Calculated properties

formula; case; functional; remark; result
diffusion of the interstitial H along the Σ9 (221)[1-10] symmetric tilt grain boundary in CsCl-type NiAl; -; RPBE; not checked against measurements; "migration barrier (along [1-10]) 0.38 eV; migration barrier (along [11-4]) 0.63 eV; migration barrier in the easiest direction minus the bulk's -0.12 eV; migration barrier in the easiest direction minus the bulk's, plus the segregation energy -0.64 eV"
V_O + N near the interface of a-Al₂O₃ on a-SiO₂; at a depth of 0.6 Å in amorphous Al₂O₃ from interface 1; DFT-HSE06; one site in one model; "net spin moment (charge state +1) 0.00 μB; length of the N atom's shortest bond, to O (charge state +1) 1.475 Å; intrinsic atomic orbital (IAO) charge of the N atom (charge state +1) -0.69 e"
gas-phase reaction HfCl3(NHtBu) → HfCl3 + NHtBu; -; a collision-limit estimate on CCSD(T)//PBE0-D3(BJ); not checked against measurements; "log10 of an upper bound on the high-pressure rate constant in s⁻¹ (200 °C) -28.8; log10 of an upper bound on the high-pressure rate constant in s⁻¹ (300 °C) -20.3; log10 of an upper bound on the high-pressure rate constant in s⁻¹ (400 °C) -14.4"
H_i close to the Si(001)–HfO₂ boundary; 0.6 Å into the Si from interface 1, the upper (001) face of Si against HfO2, bonded to 1 O at charge +1, bonded to 1 Hf + 1 Si at charge -1; DFT-HSE06; "one site in one model; shallow levels aren't counted; its depth differs with its charge"; stable charge across the gap of Si 1 e